Simulation summary

crystal, space group, system, functional, remark, result
MgZn2O3, "Imm2, No. 44", -, DFT-PBE, -, V/N 12.3 Å³/atom
MnCuP, "P-62m, No. 189", -, DFT-PBE, -, V/N 12.4 Å³/atom
CoNiSi4, "R-3m, No. 166", uniaxial strain ∥ [0001]: +0.75%, DFT-PBE, -, density of states within about 0.2 eV of the Fermi energy 0.181 states/eV per atom
V6AlSb, Pm-3, -, DFT-PBE, -, volumetric mass density 6.481 g/cc; mean distance to the closest neighbouring atom 2.433 angstrom; lattice parameter a 4.883 angstrom; average Sb-site bond length (12 nearest neighbors) 2.754 angstrom
Pt2Al, "P63/mmc, No. 194", -, EAM (force field), doubtful: it relaxed to a cell whose proportions differ from the given one's by over 8%, V/N 15.4 Å³/atom
zinc-blende CdS, F-43m, "+1.5% uniaxial strain along [111], other dimensions held", DFT-PBE, -, strain energy Es 1.354 meV per atom; longitudinal stress in uniaxial tension (+) or compression (−) 1.319 GPa
CdIn2SiO6, "I4/m, No. 87", cell parameters taken from MgIn2SiO6, DFT (LDA), -, mean distance to the closest neighbouring atom 1.815 angstrom; average Cd-site bond length (6 nearest neighbors) 2.096 angstrom
InGaAl2N4, "I-4, No. 82", uniaxial strain ∥ [100]: +1.2%, PET-MAD-S 1.6 (machine-learned potential), -, strain energy Es 0.873 meV per atom; longitudinal stress in uniaxial tension (+) or compression (−) 2.054 GPa
SrZnOTe, "Cmcm, No. 63", -, DFT-PBE, -, V/N 22.5 Å³/atom
Pb7SiC8, "P3m1, No. 156", -, rSCAN, doubtful: it includes the strain energy of another functional's geometry, formation energy 1.38 eV/atom
BeTe2, Pa-3, -, DFT-PBE, -, bulk modulus B0 54 GPa
TiIrCo2, P4/mmm, +1% biaxial strain in the (110) plane, DFT-r2SCAN, -, V/N 12.5 Å³/atom